{"formula": "Pb3Sn3S2Se4", "sg": "P-3m1, trigonal", "case": "+2.25% uniaxial strain along [1-100]", "xc": "r2SCAN meta-GGA", "calculated bandgap energy [eV]": 0.00}
{"formula": "Heusler ZrCu2In", "case": "at 8 GPa", "xc": "TPSS", "calculated bandgap energy [eV]": 0.00}
{"formula": "BaMgIn3", "sg": "I-4m2, tetragonal", "case": "-1% biaxial strain in the (001) plane", "xc": "HSE06 hybrid DFT", "calculated bandgap energy [eV]": 0.00}
{"formula": "ZrPd2O6", "sg": "P-31m, trigonal", "case": "+1% uniaxial strain along [1-100]", "xc": "WC", "calculated bandgap energy [eV]": 1.14}